YSiGe [P63/mmc]; r²SCAN; enthalpy of formation -0.52 eV per atom
Al2NbPtTa4 [Pm]; PBEsol; enthalpy of formation -0.32 eV per atom
Co4PdNi [Cm]; PBEsol; enthalpy of formation 0.06 eV per atom
Mg2Au2Ga [Fdd2]; BEEF-vdW; enthalpy of formation -0.36 eV per atom
LaPtSbO6 [P312]; r²SCAN; enthalpy of formation -2.02 eV per atom
AgAuSn4 [C2/m]; PBEsol; enthalpy of formation -0.08 eV per atom
CoCuRu2W4 [Amm2]; optB88-vdW (remark: doubtful: it includes the strain energy of another functional's geometry); enthalpy of formation 0.13 eV per atom
silver copper selenide [P63/mmc]; LDA; enthalpy of formation 0.05 eV per atom
ordered CrTa0.5Nb0.5C2 [P2/m]; vdW-DF2 (remark: doubtful: it includes the strain energy of another functional's geometry); enthalpy of formation -0.18 eV per atom
CuHf2Sb3 [P-4m2]; AM05 (remark: doubtful: it includes the strain energy of another functional's geometry); enthalpy of formation -0.39 eV per atom
Au2AsPSe8 [P-4]; TM (remark: doubtful: it relaxed to a cell whose proportions differ from the given one's by over 8%); enthalpy of formation 0.07 eV per atom
Au2CO3 [P21/m]; GAM (remark: doubtful: it includes the strain energy of another functional's geometry); enthalpy of formation -0.46 eV per atom